DFT results

SnGeSeTe (Pmc2₁, #26) was studied in rev-vdW-DF2, where its formation enthalpy equals -0.2 eV atom⁻¹.
alpha-SnO (P4/nmm) was studied in PBE+D3(BJ), where its formation enthalpy equals -1.3 eV atom⁻¹. When it is measured, the formation enthalpy is -280.7 kJ/mol, or -1.455 eV/atom (298 K).
GeWO₅ (Pmma, #51) was studied in DFT (PBEsol), where its formation enthalpy equals -1.7 eV atom⁻¹.
Within RPBE, Al₂TaTi₅C₄ (P3m1, #156) is found to have a formation enthalpy of -0.8 eV atom⁻¹.